TiTaRe₄ (#216); LDA; density of states N(E) averaged over approximately EF ± 0.2 eV 1.279 states/eV per atom
Mg₆Rh₂Pt (#164), +2% biaxial strain in the (0001) plane; PBEsol; density of states N(E) averaged over approximately EF ± 0.2 eV 0.310 states/eV per atom; elastic strain energy 7.870 meV/atom; average in-plane normal stress (+ tensile, − compressive) 3.783 GPa
Pt4Cu3 (R3), -0.5% uniaxial strain along [1-100]; PBEsol; density of states N(E) averaged over approximately EF ± 0.2 eV 0.806 states/eV per atom; elastic strain energy 0.304 meV/atom; uniaxial stress σ (positive in tension) -0.999 GPa
Ba2NiAg3Si2 (P3m1), on the lattice of Ba2NiCu3Si2; PBEsol; density of states N(E) averaged over approximately EF ± 0.2 eV 0.448 states/eV per atom; isotropic Young's modulus in the Voigt–Reuss–Hill (VRH) scheme 88.10 GPa; elastic modulus C13 73.96 GPa; elastic modulus C33 124.8 GPa; elastic modulus C44 21.97 GPa
RuGe (#191), on the lattice of FeGe; HSEsol; density of states N(E) averaged over approximately EF ± 0.2 eV 0.377 states/eV per atom; degree of spin polarisation around EF -42.18 %; max. atomic spin moment ms 1.006 Bohr magnetons
V3Ta2Al (P4/mmm); PBEsol; density of states N(E) averaged over approximately EF ± 0.2 eV 0.957 states/eV per atom
HfZr₂O (#5), at 9 GPa; MGGAC; density of states N(E) averaged over approximately EF ± 0.2 eV 0.493 states/eV per atom
Ge₃Si₄C₃ (#160), +4.5% uniaxial strain along [11-20]; PBEsol; density of states N(E) averaged over approximately EF ± 0.2 eV 0.162 states/eV per atom; elastic strain energy 12.85 meV/atom; uniaxial stress σ (positive in tension) 6.031 GPa
IrCoAl₂ (#123), +3% biaxial strain in the (001) plane, other dimensions held; PBEsol; density of states N(E) averaged over approximately EF ± 0.2 eV 0.317 states/eV per atom; average vF 4.060 10⁵ m/s; degree of spin polarisation around EF 21.33 %; max. atomic spin moment ms 0.350 Bohr magnetons; elastic strain energy 31.87 meV/atom; average in-plane normal stress (+ tensile, − compressive) 12.97 GPa
TlSnBi (I4mm); PBEsol; density of states N(E) averaged over approximately EF ± 0.2 eV 0.583 states/eV per atom; average vF 9.177 10⁵ m/s
CaAg₂ (#74), -2% biaxial strain in the (001) plane; mBEEF (remark: doubtful: the k-mesh, or the interpolation on it, may be too coarse); density of states N(E) averaged over approximately EF ± 0.2 eV 0.355 states/eV per atom
BaAuAg (C2/m), on the lattice of SrAuAg; r2SCAN; density of states N(E) averaged over approximately EF ± 0.2 eV 0.307 states/eV per atom